Simulation summary

With ωB97M-V//r2SCAN+rVV10, we obtain for the reaction O-[C3H9Si]* + Hf(NMe2)4 → O-Hf(NMe2)3* + [C3H9Si]NMe2 (Hf(NMe2)4 = tetrakis(dimethylamido)hafnium) at a full inhibitor layer of (dimethylamino)trimethylsilane (bound by SiMe3(NMe2) + H* → SiC3H9* + C2H7N; 0.7 per nm²) on SiOCH, modeled as methylated amorphous SiO2 with 2.8 Si-CH3 and 1.4 OH per nm² (1.45 nm² cell) (remark: not checked against measurements; an unconfirmed saddle; one patch of a glass that a learned potential made; the slab may have a lower form) an E_TS relative to the separated reactants of 0.34 eV and an activation energy from the adsorbed state of 1.30 eV.
With HSE06-D3(BJ)//r2SCAN+rVV10, we obtain for the reaction N-[C3H7Cl2Si]* + Hf(NMe2)4 → N-Hf(NMe2)3* + [C3H7Cl2Si]NMe2 (Hf(NMe2)4 = tetrakis(dimethylamido)hafnium) at a full inhibitor layer of trichloro(propyl)silane (bound by Si(nPr)Cl3 + H* → SiC3H7Cl2* + HCl; 2.6 per nm²), less one molecule per cell, on amorphous Si3N4 with surface densities of 4.3 NH2 and 4.3 NH per nm² (1.16 nm² cell) (remark: not checked against measurements; a higher saddle may lie on the way; from a constrained structure, not a true saddle; its edge-sharing tetrahedra may be unusually reactive; one patch of a glass that a learned potential made; the slab has a lower form) an E_TS relative to the separated reactants of 2.19 eV and an activation energy from the adsorbed state of 2.88 eV.
Calculations on the reaction Ru(EtCp)2 → C14H17Ru* + H* (by C-H scission; Ru(EtCp)2 = bis(ethylcyclopentadienyl)ruthenium) at a full inhibitor layer of 3-hexyne (bound by hexyne → C6H9* + ½ H2; 3.4 per nm²) on bare W(110) (1.48 nm² cell) with r2SCAN+rVV10 (remark: not checked against measurements; an unconfirmed saddle) yield an E_TS relative to the separated reactants of 1.23 eV, an activation energy from the adsorbed state of 1.99 eV and a transition-state energy difference between the inhibited and uninhibited surfaces (inhibited − uninhibited, each at its best site) of 5.25 eV.
With r2SCAN+rVV10, we obtain for the reaction MoO2Cl2 → MoO2Cl2* (between the inhibitors) at a full inhibitor layer of trimethoxy(propyl)silane (bound by Si(nPr)(OMe)3 → SiC6H15O3* + ½ H2; 1.9 per nm²) on bare ruthenium(0001) (1.57 nm² cell) (remark: not checked against measurements; the inhibitors move aside, over an unknown barrier; the top may be a constrained point on the way into the layer) an E_TS relative to the separated reactants of -0.60 eV.
Calculations on the reaction C6H13S* + H2 → HexSH + H* at a full inhibitor layer of hexanethiol (bound by HexSH + OH* → C6H13S* + H2O; 4.5 per nm²) on a-Al2O3 (7.2 OH/nm²) (1.11 nm² cell) with optB88-vdW//r2SCAN+rVV10 (remark: r2SCAN+rVV10 missed its lab check on layers' densities and losses; one patch of a glass that a learned potential made; the slab has a lower form) yield an E_TS relative to the separated reactants of 1.78 eV and an overall reaction energy, separated reactants to separated products of 1.58 eV.
Calculations on the reaction O-[C4H12NSi]* + Hf(MeCp)2Me2 → O-Hf(MeCp)2Me* + [C4H12NSi]Me (Hf(MeCp)2Me2 = dimethylbis(methylcyclopentadienyl)hafnium) at a full inhibitor layer of bis(dimethylamino)dimethylsilane (bound by SiMe2(NMe2)2 + H* → SiC4H12N* + C2H7N; 1.7 per nm²), less one molecule per cell, on amorphous HfO2 with 6.7 OH per nm² (1.19 nm² cell) with rev-vdW-DF2//r2SCAN+rVV10 (remark: not checked against measurements; an unconfirmed saddle; one patch of a glass that a learned potential made; other bonds change too) yield an E_TS relative to the separated reactants of 1.73 eV and an activation energy from the adsorbed state of 2.89 eV.